Calculations on the third transition state in the aqueous cleavage of the Si-O bond of Si(OSi(OH)3)(OH)2-OSi(OH)3 (a cluster model of SiO2) by HF with H3O⁺ (3 further explicit waters, etchant at 1 mol/L, its parts already together, associative path; at this point: H transfer) with ωB97M-V/SMD//B3LYP-D4 yield a Si–O(leaving group) Wiberg bond index of 0.41, a charge of the central Si in Knizia's intrinsic atomic orbital scheme of 1.94 e and an intrinsic atomic orbital (IAO) charge of the departing oxygen of -0.93 e. Calculations on Rh(CH2CHCH2)3 on CH2CHCH2-precovered Rh(111) (1.9 CH2CHCH2/nm²) (surface cell area 1.57 nm²) with optB88-vdW//rev-vdW-DF2 (remark: the same calculation in rev-vdW-DF2 missed its lab check on clean surfaces; it may split as it lands; it binds differently on the clean surface) yield an E_ads − E_ads(clean surface), positive if weaker of 0.13 eV. With DFT-PBEsol, we obtain for P42/nmc-phase ZrO2 whose cation sites are 6.25% La and whose O sites are 1.56% vacant, the vacancies compensating the dopant (in-plane lattice fixed to the polar phase's (111) plane at +1% biaxial strain, most stable orientation of this phase, one Zr30La2O63 special quasirandom structure) (remark: not checked against measurements; the tetragonal cell is distorted, and is tetragonal only on average) a smallest pseudocubic lattice constant of 5.126 Å, an intermediate-length cell edge in the pseudocubic setting of 5.127 Å and a longest cell edge in the pseudocubic setting of 5.225 Å. With r²SCAN+rVV10, we obtain for perovskite SrTiO3 with 3 Ba for Sr in 4 formula units (lowest arrangement found, (111) film at -2% biaxial strain, space group Pm, pseudocubic axes a ≤ b ≤ c) (remark: this method missed its lab check; functionals disagree on how polar it is; for one orientation of the dopants; the cell is polar, so this may be a frozen ferroelectric's response; r2SCAN+rVV10 missed a lab check of how strain shifts anatase's soft mode; omits the quantum motion that keeps real SrTiO3 non-polar) a soft-mode frequency along the a axis of 156 cm-1, a frequency of the soft mode polarized along b of 160 cm-1, a soft-mode frequency (E ∥ c) of 160 cm-1, a soft-mode fraction of the ionic dielectric tensor component ε_ion,aa of 0.15, a proportion of the ionic dielectric response along b arising from the soft phonon of 0.14 and a relative weight of the soft mode in the phonon part of the permittivity (E ∥ c) of 0.14. With RPBE//rev-vdW-DF2, we obtain for the surface reaction CCH2CH2CCCHCHC* + O* ⟶ CCHCH2CCCHCHC* + OH* on the Ru(0001) slab (remark: not checked against measurements) a ΔEr (each adsorbed species calculated separately) of 0.68 eV. Calculations on bis(ethylcyclopentadienyl)ruthenium adsorbed on a full inhibitor layer of pivalic acid (bound by tBuCOOH + OH* → C5H9O2* + H2O; 2.8 per nm²) on a-SiO2 (4.1 OH/nm²) (1.45 nm² surface unit cell, gas-phase pressure of 10 Pa) with transition-state theory on optB88-vdW//r²SCAN+rVV10 (remark: not checked against measurements; one patch of a glass that a learned potential made; the slab has a lower form; with estimated vibrations) yield a log10 θeq of the intact molecule at 250 °C, neglecting reactions of -6.1. With DLPNO-CCSD(T)/CBS//B3LYP-D4 plus ωB97M-V/SMD solvation with no outer waters and a literature proton hydration energy, we obtain for the aqueous equilibrium [SiF(OH)3] + H2O ⇌ [SiF(OH)4]⁻ + H⁺ (remark: the same calculation in ωB97M-V/SMD missed its lab check; the method's mean absolute error on like measurements is 4.4 log units) a pKa (25 °C) of 12.0. Calculations on the gas-phase dissociative ionization e⁻ + ScCp3 → ScCp2 + Cp⁺ + 2 e⁻ with PBE0-D3(BJ)//ωB97X-D3(BJ) (remark: not checked against measurements) yield a reaction threshold energy from thermochemistry at 0 K of 11.15 eV. Calculations on the reaction Ga* + 3 F* + 2 CH4(g) → Ga vacancy + GaF(CH3)2(g) + 2 HF(g) at a top Ga atom (originally bonded to 6 F) on hexacoordinate site on the (01-12) face of GaF3 (2.01 nm² surface cell) with rev-vdW-DF2//r²SCAN+rVV10 (remark: r2SCAN+rVV10 missed its lab check on which materials etch) yield an overall reaction energy per atom removed of 5.10 eV. Calculations on dissociative electron attachment to gas-phase SnOCl2 yielding O⁻ and SnCl2 with r²SCAN-D4//ωB97X-D3(BJ) (remark: not checked against measurements) yield a reaction threshold energy from thermochemistry at 0 K of 0.95 eV. With HSE06 (relaxed in HSE06), we obtain for one N atom replacing one O atom in amorphous In-Ga-Zn oxide (In:Ga:Zn atomic ratio 1:3:2) (O site, originally CN = 3 with r(O–Ga) = 1.87, 1.87, 1.88 Å, EC − EF = 0, w.r.t. ½N2 and ½O2) (remark: a learned potential made the glass; not checked against measurements, and a related check on crystals missed; one site in one model) an energy required to form the defect in charge state +1 of 6.33 eV, an energy required to form the defect in charge state 0 of 4.50 eV and an energy required to form the defect in charge state -1 of 3.42 eV. With r²SCAN+rVV10, we obtain for the reaction O-H* + Ru(cymene)(chd) → O-Ru(chd)(cymene·H)* (Ru(cymene)(chd) = (1,3-cyclohexadiene)(p-cymene)ruthenium) on a-HfO2 (6.7 OH/nm²) (1.19 nm² supercell) (remark: one patch of a glass that a learned potential made) a bond distance of the new H-C bond in the final state of 1.09 Å and a bond distance of the new Ru-O bond in the final state of 2.06 Å. With DFT (r2SCAN), we obtain for wurtzite GaN with Be on 16.7% of the cation sites and Zr on 16.7% of the cation sites (stress-free, one quasi-random Ga32Be8Zr8N48 cell) (remark: the same calculation in HSE06 missed its lab check) a theoretical VBM–CBM gap (counting any defect levels) of 2.51 eV. Calculations on gaseous PH2(NMe2) (name: (dimethylamino)phosphine) with ωB97M-V//ωB97X-D3(BJ) (remark: not checked against measurements) yield a vertical ionization potential of 8.73 eV and an adiabatic IE of 7.84 eV. With DFT (LDA), we obtain for a rutile TiO2 supercell (16 formula units) containing 1 oxygen vacancy and 2 Al substituting for Ti (lowest arrangement found, stress-free, space group Fmm2, the ideal rutile cell's axes a ≤ b) (remark: not checked against measurements; functionals disagree on whether it's polar; undoped rutile TiO2 comes out much too soft; includes local shifts around the defects) a mean Ti polar displacement along the a axis of 0.034 Å, a mean Ti polar displacement along the b axis of 0.034 Å and a mean Ti polar displacement ⟨uc⟩ of 0.000 Å. With DFT (LDA), we obtain for zinc blende GaN co-doped with 8.33% Ca and 4.17% Ta on the cation sites (zero stress, one Ga42Ca4Ta2N48 special quasirandom structure (SQS)) (remark: not checked against measurements) an a-axis lattice constant of 4.530 Å.